First-principles data

Q: What does r²SCAN ΔSCF on r²SCAN+rVV10 geometries give for a surface Si atom (bonded to 4 O, and to O of the adsorbate; 1.5 Å below the adsorbate-free surface's top heavy atom) beside intact adsorbed SiMe3(OMe) on dried amorphous SiO2, with strained, exposed Si and 1.4 free OH per nm² (coverage 0.69 per nm²) (remark: its lab check passed, but had no case like this; one small patch, and a learned potential made the glass; the surface is metastable, as it has a lower form)?
A: The Si 2p3/2 core ionization energy (relative to the vacuum level of the surface with no adsorbate, calibrated using one experimental peak) is 109.44 eV, the XPS chemical shift of Si 2p3/2 from the substrate component is 0.63 eV, the initial-state contribution to the substrate-referenced silicon 2p3/2 binding-energy shift is 0.88 eV and the screening component of the substrate-referenced silicon 2p3/2 binding-energy shift is -0.25 eV.

Task: estimate the r²SCAN ΔSCF on r²SCAN+rVV10 geometries result for a surface Si atom (bonded to Cl and 2 Si, and to C of the adsorbate; 1.8 Å below the adsorbate-free surface's top heavy atom) beside reacted EtCOOH (inserted into a surface Si-Si bond) on Si(100)-(2×1):Cl with Cl–Si–Si–Cl dimers (coverage 0.85 per nm²) (remark: other products may be lower).
Answer: Si 2p3/2 core ionization energy (relative to the vacuum level of the surface with no adsorbate, calibrated using one experimental peak) 105.87 eV, XPS chemical shift of Si 2p3/2 from the substrate component 0.95 eV, initial-state contribution to the substrate-referenced silicon 2p3/2 binding-energy shift 0.53 eV and screening component of the substrate-referenced silicon 2p3/2 binding-energy shift 0.42 eV